Simulation summary

PBEsol on HSE06 geometries predicts that a S_{N}-v_{Al} pair in w-aluminum nitride (charge +1, spin 3/2, about Cs symmetry, nucleus: Al with 4 N at 1.87 to 1.88 Å, 1.88 Å from the atom with the most spin, mean of 2 alike) (remark: the ground state is unsure; the isotropic part lacks core polarization) has a ²⁷Al isotropic hyperfine coupling constant of -7.69 MHz and a ²⁷Al dipolar hyperfine coupling b (A∥ = a_iso + 2b) of 0.41 MHz.

PBEsol on HSE06 geometries predicts that Ta_{Al} in corundum (aluminium oxide) (charge 0, spin 1, about C3 symmetry, nucleus: Al with 6 O at 1.84 to 2.00 Å, 3.5 Å from the atom with the most spin, mean of 3 alike) (remark: the isotropic part lacks core polarization) has a ²⁷Al isotropic hyperfine coupling constant of 12.4 MHz and a ²⁷Al dipolar hyperfine coupling b (A∥ = a_iso + 2b) of 0.81 MHz.